At the DFT-PBEsol level, Zr2PtPd [Cmmm] shows a softest optical mode frequency at q = 0 (negative if unstable) of 38.49 cm⁻¹. According to PBEsol+D3(BJ), HgI2 [Cmc21] (at 2 GPa) (remark: doubtful; without LO-TO splitting) has a highest phonon wavenumber at q = 0 (without LO–TO splitting) of 145 cm⁻¹. In the lab, HgI2 (red, P42/nmc) at ambient pressure shows a highest zone-centre phonon of 144 cm⁻¹ (single crystal, B1g mode; some weaker modes not observed, Raman). At the MGGAC level, RbFeF6 [R-3m] (remark: doubtful) shows an electron effective mass m* of 8.04 m_0. According to HSE03, BeCdHgTe3 [P3m1] has a theoretical smallest direct gap of 1.170 eV. According to PET-OMat-S+D3(BJ) (machine-learned potential), CdGa4Bi4Se [R3m] has a bulk modulus of 41 GPa. According to SCAN+rVV10, Ti2Nb2Ru [R-3m] has an E_form of -0.26 eV atom⁻¹. At the PBEsol on HSE06 bands with spin–orbit coupling level, InAl2N3 [P-3m1] (+1.6% [11-20] uniaxial strain) shows a directionally averaged electron mobility at 300 K of 454.4 cm2/V·s, a longitudinal electron mobility (parallel to stress, 300 K) of 485.9 cm2/V·s, a μ_n (⊥ stress, avg., 300 K) of 438.6 cm2/V·s, a direction-averaged hole drift mobility at 300 K of 66.73 cm2/V·s, a hole mobility along the stress direction at 300 K of 19.69 cm2/V·s and a μ_p (⊥ stress, avg., 300 K) of 90.25 cm2/V·s. At the r2SCAN+rVV10 level, ZnMoS4 [P2/c] shows an a-axis length of 5.559 angstrom, a b-axis lattice constant of 7.711 angstrom, a length of lattice vector c of 5.725 angstrom, a crystal density of 3.937 g/cm3, an average nearest-neighbor distance ⟨d_NN⟩ of 2.271 angstrom and an angle β between the conventional lattice vectors a and c of 95.50 degrees.